Formula, Theory, Remark, Schottky barrier height for holes [eV]
Pt3Cu deposited on HfO2, r²SCAN with HSE06 band edges, a learned potential made the glass; doubtful, 2.972